crystal; space group; system; theory; remark; result
shorted MIM structure with nickel-terminated NiAl(001) plates and a (001)-oriented P4mm BaTiO3 insulator; -; 17 cation planes with TiO2 outermost, NiAl (structure type CsCl) strained to the film's in-plane cell, sharp-interface monodomain model; RPBE on r2SCAN+rVV10 geometries; "the same calculation in HSE06 missed its lab check; carriers spilled into the film in r2SCAN+rVV10, so barriers and fields reflect a pinned band edge, not the interface"; "Schottky barrier for electrons ΦBn (P away from the contact) 0.07 eV; electron Schottky barrier height with polarization pointing toward the interface -0.26 eV; φBp at the interface where P points from the electrode into the film 1.83 eV; depth of the valence-band maximum below the electrode Fermi level (P toward the interface) 2.16 eV"
Zr2Al4C5; R-3m; r2SCAN structure; DFT-PBEsol; -; "G/A (ballistic) across (0001) 0.100 ×10¹⁵ S/m²; G/A (ballistic) across (10-10) 0.261 ×10¹⁵ S/m²; G/A (ballistic) across (11-20) 0.264 ×10¹⁵ S/m²; G/A (ballistic) across (10-11) 0.260 ×10¹⁵ S/m²"
cleavage of the Si–O bond of Si(OH)2F-OH by HF in the presence of H3O⁺ in water; -; associative route in 1 M pre-associated etchant with 3 extra explicit solvent waters; ωB97M-V/C-PCM//B3LYP-D4; "this method missed its lab check; the change with temperature is unreliable"; log10 of the Eyring rate constant per bond (s⁻¹) at 80 °C and 1 M preassociated etchant 3.1
amorphous In-Ga-Zn oxide (In:Ga:Zn = 2:3:1); -; "O atom (bonded to 1 In, 2 Ga and 1 Zn; 3.49 Å from the defect) at interstitial H (charge +1; as a hydroxyl; nearest metals Ga at 2.4 Å, Ga at 2.5 Å, Ga at 2.8 Å, Ga at 2.8 Å and In at 3.2 Å)"; DFT-r2SCAN; "not checked against measurements; a learned potential made the glass; without the cell's charged background, about 0.2 eV higher per unit of positive charge; with the core hole its sign may differ"; "O 1s binding energy shift in the initial-state approximation, relative to the O mean in the pristine film 0.48 eV; ΔEB(O 1s, initial state) with respect to the same site in the defect-free cell 0.07 eV"